elementary step SiO* + * → O* + Si* on Mo(110) with 16.9 Si/nm² pre-adsorbed, 1.12 nm² cell / harmonic transition-state theory on rev-vdW-DF2 (remark: this method missed its lab check on clean surfaces' barriers; the barrier may be too high, as the path starts above the reactants' lowest state) / log10(kf/s⁻¹) at 200 °C 6.3 / log10(kf/s⁻¹) at 300 °C 7.4 / log10(kf/s⁻¹) at 400 °C 8.2 / log10 of the probability of reaction per surface impingement from the gas at 300 °C 0.0
scission of surface-bound RuO(CH2CHCHCH2) into surface-bound RuO and CH2CHCHCH2 on Ru(10-11) / harmonic transition-state theory on r2SCAN+rVV10//rev-vdW-DF2 (remark: the same calculation in rev-vdW-DF2 missed its lab check on barriers) / log10(kf/s⁻¹) at 200 °C 3.8 / log10(kf/s⁻¹) at 300 °C 5.3 / log10(kf/s⁻¹) at 400 °C 6.4 / log10 of the reverse rate constant in s⁻¹ at 300 °C, per site at unit coverages 3.8
detachment of a ligand from Rh(acac)3* to form Rh(acac)2* and acac* on the (211) facet of rhodium, acac: acetylacetonate / harmonic transition-state theory on rev-vdW-DF2 (remark: this method missed its lab check on barriers; DFT didn't follow the whole path) / log10(kf/s⁻¹) at 200 °C 2.1 / log10(kf/s⁻¹) at 300 °C 3.8 / log10(kf/s⁻¹) at 400 °C 5.0 / log10 of the reverse rate constant in s⁻¹ at 300 °C, per site at unit coverages -18.6 / log10 of the probability of reaction per surface impingement from the gas at 300 °C 0.0